Simulation summary

formula; system; method; remark; E_surf (mean of both faces) [J/m2]; total energy relative to the bulk m-phase (P21/c) [meV per cation]; vacuum-level difference ΔE_vac between the two sides (absolute value) [eV]
m-Hf0.5Zr0.5O2 (-101) slab in vacuum (P21/c, 8 cation layers); clean surfaces, Hf and Zr occupying alternate lattice planes; PBEsol on r2SCAN+rVV10 geometries; not checked against measurements; 1.40; 383.5; 0.00